{"compound": "baddeleyite-type HfO2", "system": "Nb substituting for Hf next to Sr substituting for Hf, charge -2, spin 1/2, about C1 symmetry, nucleus: Hf with 7 O at 2.05 to 2.24 Å, 3.39 Å from the atom with the most spin", "method": "HSE06", "remark": "hardly checked against measurements for such a metal; the isotropic part lacks core polarization", "isotropic component of the ¹⁷⁷Hf hyperfine tensor [MHz]": 15.4, "dipolar ¹⁷⁷Hf hyperfine coupling constant T (A∥ = a_iso + 2T) [MHz]": 0.32}